Simulation summary

formula; symmetry; system; functional; calculated band gap [eV]
InN2STi4; #187; +1.2% isotropic strain within the (11-20) plane; r2SCAN; 0.00